Simulation summary

DFT (r2SCAN) run on y-Y2Si2O7 finished: electrons per atom (filled shells, Y 4d) = 1.1, band centre from the valence band top (filled shells, Y 4d) = -2.59 eV, electrons per atom (filled shells, Si 3p) = 0.9, band centre from the valence band top (filled shells, Si 3p) = -3.67 eV, electrons per atom (filled shells, O 2p) = 5.1, band centre from the valence band top (filled shells, O 2p) = -2.13 eV
DFT (r2SCAN) run on PtAsS (space group Pca2_1, orthorhombic) finished: electrons per atom (filled shells, Pt 5d) = 8.7, band centre from the Fermi level (filled shells, Pt 5d) = -4.35 eV, electrons per atom (filled shells, As 4s) = 1.7, band centre from the Fermi level (filled shells, As 4s) = -11.82 eV, electrons per atom (filled shells, As 4p) = 3.2, band centre from the Fermi level (filled shells, As 4p) = -5.04 eV
r2SCAN+U run on InPuSn2Cl8 (space group P-1, triclinic) finished: electrons per atom (filled shells, In 5s) = 1.9, band centre from the valence band top (filled shells, In 5s) = -2.02 eV, electrons per atom (filled shells, In 5p) = 0.7, electrons per atom (filled shells, Pu 6d) = 1.7, electrons per atom (filled shells, Pu 5f) = 5.2, band centre from the valence band top (filled shells, Pu 5f) = -0.80 eV
r2SCAN+rVV10 run on C4HClN2S2 (space group P21/c) finished: electrons per atom (filled shells, S 3p) = 3.6, band centre from the valence band top (filled shells, S 3p) = -4.16 eV, electrons per atom (filled shells, Cl 3p) = 5.0, band centre from the valence band top (filled shells, Cl 3p) = -4.18 eV
DFT (r2SCAN) run on K4CdPd3O8 (space group C2/m, monoclinic) finished: electrons per atom (filled shells, O 2p) = 5.0, band centre from the valence band top (filled shells, O 2p) = -3.26 eV
DFT (r2SCAN) run on CoSbAs (space group P2_1/c, monoclinic) finished: electrons per atom (filled shells, Co 3d) = 8.0, band centre from the valence band top (filled shells, Co 3d) = -1.96 eV, electrons per atom (filled shells, Sb 5s) = 1.7, band centre from the valence band top (filled shells, Sb 5s) = -9.33 eV, electrons per atom (filled shells, Sb 5p) = 3.2, band centre from the valence band top (filled shells, Sb 5p) = -3.44 eV
r2SCAN+rVV10 run on RbBeScTe3 (space group Cmcm, orthorhombic) finished: electrons per atom (filled shells, Rb 4p) = 6.0, band centre from the valence band top (filled shells, Rb 4p) = -11.56 eV, electrons per atom (filled shells, Sc 3d) = 1.7, band centre from the valence band top (filled shells, Sc 3d) = -2.39 eV, electrons per atom (filled shells, Te 5s) = 1.7, band centre from the valence band top (filled shells, Te 5s) = -10.84 eV
DFT (r2SCAN) run on YRuIr2B (space group P4/mmm, tetragonal) finished: electrons per atom (filled shells, B 2p) = 2.6, band centre from the Fermi level (filled shells, B 2p) = -5.00 eV
r2SCAN+U run on Li4Fe3Cr3Nb2O16 (space group Cm, monoclinic) finished: electrons per atom (filled shells, Fe 3d) = 5.7, band centre from the valence band top (filled shells, Fe 3d) = -6.33 eV, electrons per atom (filled shells, Cr 3d) = 4.1, band centre from the valence band top (filled shells, Cr 3d) = -2.42 eV, electrons per atom (filled shells, Nb 4d) = 2.5, band centre from the valence band top (filled shells, Nb 4d) = -5.00 eV
DFT (r2SCAN) run on La2TiPt4Ga3 (space group P-4m2, tetragonal) finished: electrons per atom (filled shells, La 5d) = 2.1, band centre from the Fermi level (filled shells, La 5d) = -2.55 eV, electrons per atom (filled shells, La 4f) = 0.2, band centre from the Fermi level (filled shells, La 4f) = -2.08 eV, electrons per atom (filled shells, Ti 3d) = 2.8, band centre from the Fermi level (filled shells, Ti 3d) = -1.91 eV
r2SCAN+rVV10 run on Ag2ReCl7 (space group C2/c, monoclinic) finished: electrons per atom (filled shells, Ag 4d) = 9.8, band centre from the Fermi level (filled shells, Ag 4d) = -2.59 eV, electrons per atom (filled shells, Re 5d) = 4.9, band centre from the Fermi level (filled shells, Re 5d) = -3.67 eV, electrons per atom (filled shells, Cl 3p) = 5.4, band centre from the Fermi level (filled shells, Cl 3p) = -3.18 eV
DFT (r2SCAN) run on BaRh3Ga2 (space group P6/mmm, hexagonal) finished: electrons per atom (filled shells, Ga 4p) = 2.1, band centre from the Fermi level (filled shells, Ga 4p) = -3.08 eV
DFT (r2SCAN) run on Zn7In (space group Fm-3m, cubic) finished: electrons per atom (filled shells, Zn 3d) = 10, band centre from the Fermi level (filled shells, Zn 3d) = -7.79 eV, electrons per atom (filled shells, In 5s) = 1.6, band centre from the Fermi level (filled shells, In 5s) = -6.47 eV, electrons per atom (filled shells, In 5p) = 3.4, band centre from the Fermi level (filled shells, In 5p) = -4.50 eV
r2SCAN+rVV10 run on MnCr2Te4 (space group Fd-3m, cubic) finished: electrons per atom (filled shells, Mn 3d) = 5.4, band centre from the Fermi level (filled shells, Mn 3d) = -4.09 eV, electrons per atom (filled shells, Cr 3d) = 4.8, band centre from the Fermi level (filled shells, Cr 3d) = -2.72 eV, electrons per atom (filled shells, Te 5s) = 1.8, band centre from the Fermi level (filled shells, Te 5s) = -11.67 eV
r2SCAN+rVV10 run on ordered Ba2Sb0.5P0.5 (space group P4/mmm, tetragonal) finished: electrons per atom (filled shells, Ba 5p) = 6.0, band centre from the Fermi level (filled shells, Ba 5p) = -14.62 eV, electrons per atom (filled shells, Sb 5s) = 1.8, band centre from the Fermi level (filled shells, Sb 5s) = -9.02 eV, electrons per atom (filled shells, Sb 5p) = 4.9, band centre from the Fermi level (filled shells, Sb 5p) = -2.27 eV
DFT (r2SCAN) run on Y2CSb (space group R-3m) finished: electrons per atom (filled shells, Y 4d) = 1.9, electrons per atom (filled shells, C 2p) = 3.4, band centre from the Fermi level (filled shells, C 2p) = -1.66 eV, electrons per atom (filled shells, Sb 5s) = 1.6, band centre from the Fermi level (filled shells, Sb 5s) = -9.26 eV, electrons per atom (filled shells, Sb 5p) = 3.6
DFT (r2SCAN) run on Ca2AgAl (space group P4/mmm, tetragonal) finished: electrons per atom (filled shells, Ag 4d) = 9.9, band centre from the Fermi level (filled shells, Ag 4d) = -4.80 eV, electrons per atom (filled shells, Al 3p) = 3.1, band centre from the Fermi level (filled shells, Al 3p) = -1.24 eV
DFT (r2SCAN) run on Ir3Se8 (space group R-3, rhombohedral) finished: electrons per atom (filled shells, Ir 5d) = 7.7, band centre from the Fermi level (filled shells, Ir 5d) = -3.92 eV, electrons per atom (filled shells, Se 4p) = 4.2, band centre from the Fermi level (filled shells, Se 4p) = -4.90 eV
r2SCAN+rVV10 run on KInSn2Br6 (space group C2/c) finished: electrons per atom (filled shells, K 3p) = 6.0, band centre from the valence band top (filled shells, K 3p) = -13.13 eV, electrons per atom (filled shells, In 5s) = 1.9, band centre from the valence band top (filled shells, In 5s) = -2.45 eV, electrons per atom (filled shells, In 5p) = 0.8, electrons per atom (filled shells, Sn 5s) = 1.9
DFT (r2SCAN) run on TaPd4Au3 (space group C2/m, monoclinic) finished: electrons per atom (filled shells, Ta 5d) = 3.7, band centre from the Fermi level (filled shells, Ta 5d) = -3.43 eV, electrons per atom (filled shells, Pd 4d) = 9.3, band centre from the Fermi level (filled shells, Pd 4d) = -3.02 eV, electrons per atom (filled shells, Au 5d) = 9.7, band centre from the Fermi level (filled shells, Au 5d) = -4.68 eV
DFT (r2SCAN) run on Mg2IrCu (space group P4/mmm, tetragonal) finished: electrons per atom (filled shells, Ir 5d) = 8.7, band centre from the Fermi level (filled shells, Ir 5d) = -2.32 eV, electrons per atom (filled shells, Cu 3d) = 9.8, band centre from the Fermi level (filled shells, Cu 3d) = -3.20 eV
DFT (r2SCAN) run on TiNb4Sn (space group Cmmm) finished: electrons per atom (filled shells, Ti 3d) = 2.9, band centre from the Fermi level (filled shells, Ti 3d) = -1.42 eV, electrons per atom (filled shells, Nb 4d) = 4.3, band centre from the Fermi level (filled shells, Nb 4d) = -1.73 eV, electrons per atom (filled shells, Sn 5s) = 1.3, band centre from the Fermi level (filled shells, Sn 5s) = -8.35 eV
DFT (r2SCAN) run on BaCo2GeAs (space group I4mm, tetragonal) finished: electrons per atom (filled shells, Ge 4p) = 3.3, band centre from the Fermi level (filled shells, Ge 4p) = -2.96 eV, electrons per atom (filled shells, As 4s) = 1.7, band centre from the Fermi level (filled shells, As 4s) = -11.68 eV, electrons per atom (filled shells, As 4p) = 4.1, band centre from the Fermi level (filled shells, As 4p) = -3.91 eV
DFT (r2SCAN) run on V6CoAu (space group Pm-3, cubic) finished: electrons per atom (filled shells, V 3d) = 4.0, band centre from the Fermi level (filled shells, V 3d) = -1.74 eV, electrons per atom (filled shells, Co 3d) = 7.8, band centre from the Fermi level (filled shells, Co 3d) = -2.36 eV, electrons per atom (filled shells, Au 5d) = 9.4, band centre from the Fermi level (filled shells, Au 5d) = -6.42 eV
r2SCAN+rVV10 run on C26H18Br2N2Ni (space group P-1) finished: electrons per atom (filled shells, C 2p) = 2.8, band centre from the valence band top (filled shells, C 2p) = -4.67 eV, electrons per atom (filled shells, Br 4p) = 5.4, band centre from the valence band top (filled shells, Br 4p) = -1.66 eV
DFT (r2SCAN) run on TbRhSi3 (space group I4mm) finished: electrons per atom (filled shells, Tb 5d) = 2.2, band centre from the Fermi level (filled shells, Tb 5d) = -3.41 eV, electrons per atom (filled shells, Rh 4d) = 8.4, band centre from the Fermi level (filled shells, Rh 4d) = -3.90 eV, electrons per atom (filled shells, Si 3p) = 2.7, band centre from the Fermi level (filled shells, Si 3p) = -4.33 eV
r2SCAN+rVV10 run on Cs2K5O2Br3 (space group I4/mmm) finished: electrons per atom (filled shells, Br 4p) = 5.7, band centre from the valence band top (filled shells, Br 4p) = -3.83 eV
r2SCAN+rVV10 run on C4H6N3NaO6 (space group P2_1/c, monoclinic) finished: electrons per atom (filled shells, C 2p) = 2.3, band centre from the valence band top (filled shells, C 2p) = -5.36 eV, electrons per atom (filled shells, O 2p) = 4.8, band centre from the valence band top (filled shells, O 2p) = -2.71 eV, electrons per atom (filled shells, N 2p) = 3.3, band centre from the valence band top (filled shells, N 2p) = -3.91 eV
DFT (r2SCAN) run on YPtSi (space group Pnma) finished: electrons per atom (filled shells, Y 4d) = 2.1, band centre from the Fermi level (filled shells, Y 4d) = -2.93 eV, electrons per atom (filled shells, Pt 5d) = 8.9, band centre from the Fermi level (filled shells, Pt 5d) = -3.98 eV, electrons per atom (filled shells, Si 3p) = 3.0, band centre from the Fermi level (filled shells, Si 3p) = -3.34 eV
r2SCAN+rVV10 run on Y10NiSb5 (space group Pmc2_1, orthorhombic) finished: electrons per atom (filled shells, Y 4d) = 2.1, band centre from the Fermi level (filled shells, Y 4d) = -1.94 eV, electrons per atom (filled shells, Ni 3d) = 8.8, band centre from the Fermi level (filled shells, Ni 3d) = -2.19 eV, electrons per atom (filled shells, Sb 5s) = 1.5, band centre from the Fermi level (filled shells, Sb 5s) = -9.92 eV
DFT (r2SCAN) run on Pd4AgAu4 (space group I4/mmm) finished: electrons per atom (filled shells, Pd 4d) = 9.4, band centre from the Fermi level (filled shells, Pd 4d) = -2.02 eV, electrons per atom (filled shells, Ag 4d) = 9.8, band centre from the Fermi level (filled shells, Ag 4d) = -4.26 eV, electrons per atom (filled shells, Au 5d) = 9.7, band centre from the Fermi level (filled shells, Au 5d) = -4.00 eV
DFT (r2SCAN) run on Gd3BiO4Cl4 (space group Amm2, orthorhombic) finished: electrons per atom (filled shells, Gd 5d) = 1.2, band centre from the valence band top (filled shells, Gd 5d) = -2.51 eV, electrons per atom (filled shells, Gd 4f) = 7.1, band centre from the valence band top (filled shells, Gd 4f) = -2.83 eV, electrons per atom (filled shells, Bi 6s) = 1.8, band centre from the valence band top (filled shells, Bi 6s) = -7.77 eV